Computed values

Ti3Mo2Ru2 (space group R-3m), (10-11) surface by r²SCAN -> work function 3.75 eV
Rb3TlF4 (space group Pm-3m) by r²SCAN -> electronic permittivity by r2SCAN 2.49
Ca3AlN3 (space group P21/c) by r2SCAN+rVV10 -> density 3.11 g/cm³, energy above competing phases -13 meV/atom, cohesive energy 4.80 eV/atom; vs measured: density 2.993 g/cm³ (monoclinic, single crystal, calculated from X-ray cell)
Ti3TaNbC4N (space group Cm), dilute Cu impurity by r²SCAN -> heat of solution of Cu 3.04 eV, heat of solution of Cu at saturation 3.04 eV, change of volume by one atom of Cu -0.4 Å³